Computed values

rocksalt-structured AlN with substitutional Er at a cation fraction of 25%, 0 GPa, Al36Er12N48 quasirandom supercell, single configuration by DFT-LDA (remark: the same calculation in r2SCAN+rVV10 missed its lab check) -> relative energy with respect to the wurtzite phase 242.5 meV per formula unit
rock salt AlN with Er on 41.7% of the cation sites, stress-free, one quasi-random Al28Er20N48 cell by DFT (PBEsol) (remark: the same calculation in r2SCAN+rVV10 missed its lab check) -> relative energy with respect to the wurtzite phase 166.4 meV per formula unit
zb-GaN:Lu with Lu on 25% of cation sites, 0 GPa, Ga36Lu12N48 quasirandom supercell, single configuration by r²SCAN+rVV10 (remark: not checked against measurements) -> relative energy with respect to the wurtzite phase 63.5 meV per formula unit
layered hexagonal AlN doped with 16.7 cat% Ga, held flat, 0 GPa, Al40Ga8N48 quasirandom supercell, single configuration by r2SCAN meta-GGA (remark: not checked against measurements) -> relative energy with respect to the wurtzite phase 299.1 meV per formula unit
Be/O co-substituted zinc-blende GaN with cation-site Be and anion-site O fractions of 8.33% and 8.33% respectively, 0 GPa, Ga44Be4N44O4 quasirandom supercell, single configuration by DFT-LDA (remark: not checked against measurements) -> relative energy with respect to the wurtzite phase 4.1 meV per formula unit
lithium and zirconium co-doped GaN, hexagonal BN-like polymorph with planarity enforced, 4.17% and 8.33% of cation sites respectively, 0 GPa, Ga42Zr4Li2N48 quasirandom supercell, single configuration by r2SCAN meta-GGA (remark: not checked against measurements) -> relative energy with respect to the wurtzite phase 371.1 meV per formula unit
layered hexagonal Al0.67Sc0.33N (layers constrained to be planar) co-doped with 2.08% Ca on the cation sublattice and 2.08% O on the anion sublattice, 0 GPa, Al31Sc16CaN47O quasirandom supercell, single configuration by r²SCAN+rVV10 (remark: not checked against measurements) -> relative energy with respect to the wurtzite phase 78.1 meV per formula unit
layered hexagonal Al0.75Sc0.25N doped with 50 cat% Ga, held flat, 0 GPa, Ga24Sc12Al12N48 quasirandom supercell, single configuration by DFT-LDA (remark: not checked against measurements) -> relative energy with respect to the wurtzite phase 208.4 meV per formula unit
rocksalt-structured AlN with substitutional Gd at a cation fraction of 16.7%, 0 GPa, Al40Gd8N48 quasirandom supercell, single configuration by HSE06 on r²SCAN+rVV10 geometries (remark: the same calculation in r2SCAN+rVV10 missed its lab check) -> relative energy with respect to the wurtzite phase 426.0 meV per formula unit
layered hexagonal AlN doped with 16.7 cat% B, held flat, 0 GPa, Al40B8N48 quasirandom supercell, single configuration by DFT (PBEsol) (remark: not checked against measurements) -> relative energy with respect to the wurtzite phase 281.4 meV per formula unit
rocksalt Al0.67Sc0.33N co-doped with 4.17% Be on the cation sublattice and 4.17% O on the anion sublattice, 0 GPa, Al30Sc16Be2N46O2 quasirandom supercell, single configuration by r²SCAN+rVV10 (remark: this method missed its lab check) -> relative energy with respect to the wurtzite phase 115.0 meV per formula unit
zinc blende AlN doped with Hf on 18.8% of cation sites, charge-compensated by cation vacancies on 6.25% of cation sites, 0 GPa, Al36Hf9N48 quasirandom supercell, single configuration by r2SCAN meta-GGA (remark: not checked against measurements) -> relative energy with respect to the wurtzite phase 94.1 meV per formula unit
zinc blende AlN co-doped with 4.17% Li and 8.33% Ti on the cation sites, 0 GPa, Al42Ti4Li2N48 quasirandom supercell, single configuration by HSE06 on r²SCAN+rVV10 geometries (remark: not checked against measurements) -> relative energy with respect to the wurtzite phase 87.9 meV per formula unit
hexagonal AlN (layered, sheets fixed flat) with an average Sc cation-site occupancy of 16.7% and the dopants limited to every second layer perpendicular to c, no applied stress or strain, modeled with an Al40Sc8N48 cell by HSE06 on r²SCAN+rVV10 geometries (remark: not checked against measurements) -> relative energy with respect to the wurtzite phase 148.4 meV per formula unit
rocksalt GaN co-doped with 2.08% Be on the cation sublattice and 2.08% O on the anion sublattice, 0 GPa, Ga47BeN47O quasirandom supercell, single configuration by DFT (PBEsol) (remark: the same calculation in r2SCAN+rVV10 missed its lab check) -> relative energy with respect to the wurtzite phase 846.0 meV per formula unit
layered hexagonal Al0.67Sc0.33N doped with 8.33 cat% Gd, held flat, 0 GPa, Al28Sc16Gd4N48 quasirandom supercell, single configuration by DFT-LDA (remark: not checked against measurements) -> relative energy with respect to the wurtzite phase 65.5 meV per formula unit
zinc blende Al0.67Sc0.33N co-doped with 4.17% Ca and 4.17% Si on the cation sites, 0 GPa, Al28Sc16Si2Ca2N48 quasirandom supercell, single configuration by DFT (PBEsol) (remark: not checked against measurements) -> relative energy with respect to the wurtzite phase 96.2 meV per formula unit
rocksalt-structured AlN with substitutional La at a cation fraction of 4.17%, 0 GPa, Al46La2N48 quasirandom supercell, single configuration by DFT (PBEsol) (remark: the same calculation in r2SCAN+rVV10 missed its lab check) -> relative energy with respect to the wurtzite phase 318.5 meV per formula unit
zinc blende AlN co-doped with 4.17% Ca and 4.17% Si on the cation sites, 0 GPa, Al44Ca2Si2N48 quasirandom supercell, single configuration by DFT (PBEsol) (remark: not checked against measurements) -> relative energy with respect to the wurtzite phase 58.6 meV per formula unit
layered hexagonal (held flat) Al0.83Sc0.17N with Y on 16.7% of the cation sites, stress-free, one quasi-random Al32Sc8Y8N48 cell by HSE06 on r²SCAN+rVV10 geometries (remark: not checked against measurements) -> relative energy with respect to the wurtzite phase 143.8 meV per formula unit
zb-ZnO:Mg with Mg on 66.7% of cation sites, 0 GPa, Mg32Zn16O48 quasirandom supercell, single configuration by r2SCAN meta-GGA (remark: not checked against measurements) -> relative energy with respect to the wurtzite phase 46.4 meV per formula unit
calcium and hafnium co-doped GaN, hexagonal BN-like polymorph with planarity enforced, 16.7% and 16.7% of cation sites respectively, 0 GPa, Ga32Ca8Hf8N48 quasirandom supercell, single configuration by r²SCAN+rVV10 (remark: not checked against measurements) -> relative energy with respect to the wurtzite phase 238.1 meV per formula unit
layered hexagonal (held flat) GaN with Ge on 18.8% of the cation sites and compensating vacancies on 6.25% of the cation sites, stress-free, one quasi-random Ga36Ge9N48 cell by r²SCAN+rVV10 (remark: not checked against measurements) -> relative energy with respect to the wurtzite phase 397.1 meV per formula unit
layered hexagonal Ga0.75Sc0.25N doped with 12.5 cat% In, held flat, 0 GPa, Ga30Sc12In6N48 quasirandom supercell, single configuration by r2SCAN meta-GGA (remark: not checked against measurements) -> relative energy with respect to the wurtzite phase 258.2 meV per formula unit